DFT results

- tetragonal Sc4ZrTiIn6 [I4/mmm]: HSE06 hybrid DFT average volume per atom 22 Å3/atom
- VRhGe [F-43m]: HSE06 hybrid DFT calculated energy band gap 1.3 eV
- monoclinic K4H2ClBr [P2/m], under 4 GPa: r2SCAN meta-GGA average volume per atom 24 Å3/atom
- triclinic NiTeSe4 [P-1]: r2SCAN+rVV10 K0 40 GPa
- rhombohedral Hf2Mn3Ga [R-3m], under biaxial strain of -0.5% in the (0001) plane: DFT-LDA average volume per atom 14 Å3/atom
- rhombohedral Ge7Si3 [R3m], under biaxial strain of +2.4% in the (11-20) plane: HSE06 hybrid DFT calculated energy band gap 0.7 eV
- tetragonal TaVCu6Zn4 [I4/mmm], +3.6% [110]/[001] shear strain: r2SCAN meta-GGA D(E) averaged from about 0.4 eV below to about 0.4 eV above EF 0.472 states/eV per atom, strain-induced change in total energy 5.175 meV atom⁻¹, shear component of the stress tensor 3.617 GPa
- ScNi6P4 [P-6m2]: r2SCAN meta-GGA D(E) averaged from about 0.4 eV below to about 0.4 eV above EF 0.495 states/eV per atom
- orthorhombic W2VSi6 [Fmmm]: optB88-vdW (remark: doubtful: it includes the strain energy of another functional's geometry) formation energy from the elements -0.2 eV per atom
- L12 ZrAl3 [Pm-3m], constrained to the ZrPt3 lattice: DFT (PBEsol) D(E) averaged from about 0.2 eV below to about 0.2 eV above EF 0.434 states/eV per atom, average electron speed at the Fermi level 7.383 10⁵ m/s
- monoclinic Rb2AuCuSe2 [C2/m], uniaxial [100] strain of +2%, laterally clamped: MGGAC calculated minimum direct band gap 1.985 eV
- monoclinic Pd5Al [C2/m]: PET-MAD-S 1.6 (machine-learned potential) lowest ω_opt(Γ) (< 0 if imaginary) 64.48 1/cm